First-principles data

With DFT (r2SCAN), we obtain for MgNaO2Rb [C2/c, No. 15] (at 20 GPa) a cell parameter a of 6.173 angstrom, a unit-cell parameter b of 9.464 angstrom, a c of 5.147 angstrom, a density ρ of 4.285 g/cm^3, a mean NN distance of 2.092 angstrom and a shortest Mg nearest-neighbour distance of 1.877 angstrom. With hybrid DFT (HSE06), we obtain for CaCu4In [F-43m, No. 216] (+1.5% strain applied along the [001] axis) a lowest ω_opt(Γ) (< 0 if imaginary) of 95.92 cm-1. With DFT-PBEsol, we obtain for Ge2Sn2S3Se [R3m] a V/N of 22.1 A^3/atom. With optB86b-vdW, we obtain for CoPtSi [P4/nmm, No. 129] a DOS within ~0.2 eV of EF of 0.806 states/eV per atom.